Computed values

Crystal; Space group; Method; Result
tetragonal Ba2PbSnF8; P4mm; SevenNet-l3i5+D3(BJ) (machine-learned potential); "Hill-averaged shear modulus GH 12.96 GPa; Young's modulus (Voigt–Reuss–Hill average) 33.13 GPa; C11 87.26 GPa; C12 1.60 GPa; C13 18.76 GPa; C33 19.60 GPa"
NbMo3N4; P2/m; PET-OMat-S (machine-learned potential); "Hill-averaged shear modulus GH 204.6 GPa; Young's modulus (Voigt–Reuss–Hill average) 509.1 GPa; isotropic Poisson ratio (VRH) 0.244; polycrystalline P-wave velocity 8.286 km s⁻¹; aggregate shear-wave velocity VS 4.819 km s⁻¹; θD^el 731.8 K"